Benchmark for KTl (Cmce)

### Formation energy
| source | value | notes |
|---|---|---|
| r²SCAN | -0.184 eV/atom | calculated |
| measured | -13.5 kcal/mol, or -0.293 eV/atom | formation enthalpy, 298 K |